{"compound": "the gas-phase dissociative electron attachment e⁻ + TeMe(NHtBu) → TeMe⁻ + NHtBu", "method": "CCSD(T)//ωB97X-D3(BJ)", "remark": "not checked against measurements", "E_th (thermochemical, 0 K) [eV]": 0.40}
{"compound": "reaction WBr₅* → WBr₄* + Br* on Si-terminated tetragonal WSi₂(112) precovered with 4.8 CH₃ per nm²", "system": "A = 1.24 nm²", "method": "harmonic transition-state theory on RPBE//rev-vdW-DF2", "remark": "the surface itself rearranges; the layer rearranges into a higher form than its reference, and a lower one may exist; may be too fast, as any rise to the separated fragments isn't counted; the reactant is unbound in this method, so this means little", "log10 of the forward rate constant in s⁻¹ at 200 °C": 9.7, "log10 of the forward rate constant in s⁻¹ at 300 °C": 10.2, "log10 of the forward rate constant in s⁻¹ at 400 °C": 10.6}
{"compound": "beta-gallium oxide", "system": "Zn_Ga defect, at the Ga site with 4 O neighbors (average distance 1.84 Å), spin moment 2 μB in the +1 charge state and 1 μB in the 0 charge state, with the 0 charge state in a metastable structure", "method": "DD-r2SCAN", "remark": "from an extrapolated curve; such barriers missed their lab check, and real ones can be far lower", "classical electron capture barrier at charge +1 from the configuration coordinate diagram [eV]": 1.10}
{"compound": "hydroxylated monoclinic HfO2(-111), with 2.3 terminal OH and 2.3 bridging OH per nm²", "system": "surface Hf atom (bonded to 6 O, and to Cl of the adsorbate; 1.8 Å below the adsorbate-free surface's top heavy atom) beside intact adsorbed SiMe2Cl2, coverage 0.76 per nm²", "method": "r2SCAN+rVV10", "remark": "partly dissociated, with a bond stretched by over 18%; at best metastable, as a reacted form is lower", "Hf-O bond length (min) [Å]": 2.08, "maximum Hf–O bond length [Å]": 2.26, "hafnium–chlorine bond distance to the adsorbate [Å]": 2.61}
{"compound": "non-crystalline Hf₂Si₂O₅N₂", "system": "reaction Si-N + HBr → Si-Br + H-N of one molecule with one Si-N bond, one site chosen for a low TS energy: bond length 1.78 Å, Si under attack bound to 2 O and 2 N, departing N bound to 1 Si and 3 Hf at 98°, 112° and 136° from the bond", "method": "transition-state theory on r2SCAN+rVV10", "remark": "not checked against measurements; a learned potential made the glass; other bonds change too; the highest of 2 saddles; includes the molecule's move from another atom, where it may react more easily; rough, as the saddle's unstable mode wasn't resolved; a higher saddle may lie on the way; no tunnelling or back reaction", "log10 of the frequency factor in s⁻¹ at 25 °C, zero-point term included": 11.0, "log10 of the frequency factor in s⁻¹ at 400 °C, zero-point term included": 11.6, "log10 of the frequency factor in s⁻¹ at 900 °C, zero-point term included": 11.8}
{"compound": "wurtzite-type AlN with magnesium substituted on 16.7% and silicon on 16.7% of the cation sites", "system": "film orientation (0001), -1% biaxial strain, Al₃₂Mg₈Si₈N₄₈ simulation cell, one quasi-random structure", "method": "r2SCAN+rVV10", "remark": "the same calculation in HSE06 missed its lab check", "calculated energy gap (counting any defect levels) [eV]": 3.56}
{"compound": "Si₂Cl₆* → 2 SiCl₃* on Cl-precovered, Si-terminated CoSi₂(111) (8.1 Cl nm⁻²)", "system": "A = 1.12 nm²", "method": "optB88-vdW//rev-vdW-DF2", "remark": "the same calculation in rev-vdW-DF2 missed its lab check on clean surfaces' barriers; the surface itself rearranges; the barrier may be too high, as the path starts above the reactants' lowest state; the layer rearranges into a higher form than its reference, and a lower one may exist; only an estimate, as no saddle converged; further bonds break past the saddle", "forward activation barrier from the adsorbed reactant [eV]": 5.90}
{"compound": "β-Si₃N₄ (10-10) facet functionalized with NH₂ at 4.5/nm² and NH at 4.5/nm²", "system": "O atom (bonded to Si of the surface; accepting 2 H bonds from N) of reacted O2 (split into O (on Si) and H2NO (with NH2 from the slab, with no bond to the surface)), adsorbed at an areal density of 0.76/nm²", "method": "r2SCAN on r2SCAN+rVV10 geometries", "remark": "other products may be lower", "atoms-in-molecules (AIM) charge on O in the ground state [e]": -1.19}
{"compound": "α-cristobalite SiO₂(101) with a single-silanol density of 4.9 nm⁻²", "system": "band of the bend of OH bonded to Si (the lower in wavenumber of 2 such; one mode per cell) at the reacting site before the step O-Ru(C5H5)* + H2O → O-Ru(OH)* + CpH (earlier: RuCp2 binds at O-H and loses Cp as CpH), simulation cell of 1.6 nm²", "method": "GGA-PBEsol", "remark": "not checked against measurements; rough, from few k-points", "IR band intensity per simulation cell (sum over both field directions parallel to the surface) [km/mol]": 230}
{"compound": "cassiterite (tin dioxide)", "system": "vanadium substituting for Sn, in the q = +1 charge state", "method": "r2SCAN + T-matrix", "remark": "not checked against measurements; the defect's scattering is probably a little low; a charged defect's resonance can depend on the cell's size; the change in the bonds probably reaches beyond the atoms calculated", "lowest resonance frequency in phonon scattering from the phase shifts, including broad resonances [THz]": 2.2}
{"compound": "a Si dangling bond (backed by three N) with As in place of the Si near the interface of Si3N4 on the polar faces of Al0.25Ga0.75N", "system": "5.1 Å into the amorphous Si3N4 from interface 2, the N face, (000-1), of Al0.25Ga0.75N against Si3N4", "method": "HSE", "remark": "one site in one model; this method missed its lab check", "ε(0/-1) − E_VBM, Al₀.₂₅Ga₀.₇₅N [eV]": 3.02, "ε(-1/-2) − E_VBM, Al₀.₂₅Ga₀.₇₅N [eV]": 3.57}
{"compound": "wurtzite GaN", "space_group": "P63mc", "system": "As on N's site next to Fe on Ga's site, charge -1, spin 2, about C1 symmetry, nucleus: Ga with 4 N at 1.90 to 1.96 Å, 3.23 Å from the atom with the most spin", "method": "r2SCAN on HSE06 geometries", "remark": "the isotropic part lacks core polarization; in a test radical the isotropic part was over 25% off the all-electron value", "A_iso(⁶⁹Ga) [MHz]": 13.4, "⁶⁹Ga anisotropic hyperfine parameter b (A∥ = a + 2b) [MHz]": 0.84}
{"compound": "platinum (Pt)", "space_group": "Fm-3m", "system": "solute Fe on the (111) surface, unreconstructed stepped (332) slab, type-B close-packed step edge with a triangular microfacet, terraces 12.8 Å across, terrace-adsorbed Fe in the fcc hollow position, 8.3 Å of step per adatom", "method": "GGA-PBEsol", "remark": "not checked against measurements; on a coarse k-mesh", "relative energy (lowest-energy terrace adatom site set to zero) [eV]": 0.01}
{"compound": "Ti₂AlN", "space_group": "P6₃/mmc", "system": "Mg_Al defect", "method": "PBEsol on r2SCAN geometries", "remark": "not checked against measurements", "solution energy of Mg relative to bulk Mg and bulk Al [eV]": 1.16}
{"compound": "wurtzite AlN", "space_group": "P63mc", "system": "Ge on Al's site next to S on N's site, charge 0, atom: S with 3 Al at 2.22 to 2.25 Å and 1 Ge at 2.49 Å, part of the defect", "method": "r²SCAN", "QTAIM atomic charge of S in the ground state [e]": -1.56}
{"compound": "a-In-Zn-O (cation ratio In:Zn = 1:1)", "system": "O atom (neighbours Zn at 1.94 Å (which has 4 O), In at 2.13 Å (5 O), In at 2.24 Å (5 O), In at 2.24 Å (6 O)), undefected host, quenched structure no. 6, broadening width 1 eV, energies corrected to reproduce the experimental peak in ZnO", "method": "LAK with a full core hole on r2SCAN geometries", "remark": "such values missed their lab check; a learned potential made the glass", "leading-edge position of the O K-edge XAS at σ_abs = 0.25 Mb [eV]": 531.57, "O K-edge XAS intensity-weighted average energy (IWAE, 528–548 eV) [eV]": 538.22, "O K-edge XAS peak position (1st of 4 peaks) [eV]": 533.5, "energy of the 2nd of 4 maxima in the oxygen K-edge X-ray absorption spectrum [eV]": 538.1, "photon energy at the 3rd of 4 O K-edge absorption maxima [eV]": 540.6, "O K-edge XANES peak energy (peak 4 of 4) [eV]": 545.5}